| Formula | Symmetry | Method | Remark | Maximum zone-center phonon frequency (no LO-TO splitting) [cm⁻¹] |
|---|---|---|---|---|
| W<sub>3</sub>B<sub>2</sub> | No. 127 | PET-MAD-S 1.6 (machine-learned potential) | without LO-TO splitting | 575 |
| La<sub>5</sub>RuSe<sub>4</sub> | No. 87 | PET-OMAD-S (machine-learned potential) | without LO-TO splitting | 162 |
| Fr<sub>2</sub>Se | No. 225 | PET-MAD-S 1.6 (machine-learned potential) | without LO-TO splitting | 79 |
| BaLa<sub>3</sub> | No. 123 | PET-OMAD-S (machine-learned potential) | doubtful: it relaxed to a cell whose proportions differ from the given one's by over 8%; without LO-TO splitting | 63 |
| V5Co8 | R-3m | DFT-PBEsol | without LO-TO splitting | 437 |
| FeCo<sub>5</sub>Pd | No. 160 | EAM (force field) | without LO-TO splitting | 302 |
| Sc<sub>2</sub>TiNbGe<sub>2</sub> | No. 115 | PET-OMAD-S (machine-learned potential) | without LO-TO splitting | 282 |
| NbCo<sub>2</sub>Cu | No. 225 | PET-OMat-S (machine-learned potential) | without LO-TO splitting | 236 |
| ScCoFeGe<sub>2</sub> | No. 119 | SevenNet-l3i5 (machine-learned potential) | without LO-TO splitting | 295 |
| La<sub>2</sub>Pd<sub>6</sub>B | No. 166 | DFT-PBEsol | without LO-TO splitting | 530 |
| TiTaWRu | No. 99 | DFT-PBEsol | without LO-TO splitting | 311 |
| ScInO | No. 166 | DFT-PBEsol | without LO-TO splitting | 504 |